First-principles data

vacuum-separated Hf₀.₅Zr₀.₅O₂ (111) slab containing 6 cation planes and constructed from the non-centrosymmetric orthorhombic structure (space group Pca2_1), polar axis c, Hf and Zr in alternate planes, 1×2 cell, with 2 × (OH⁻ added on the positive face and H⁺ added on the negative face), doped with 1 Si for Hf per 91 Å² cell, dopants in the outermost cation layer at the polarization's positive face by r2SCAN+rVV10 (remark: not checked against measurements; includes a lasting rearrangement of the host) => Si solution energy E_sol (α-cristobalite as source, monoclinic HfO₂ as by-product) 0.649 eV per Si